Calculated properties

- YbAl2O4 [P21]: DFT-HSE06 (remark: with spin-orbit coupling) energy relative to competing phases 53 meV per atom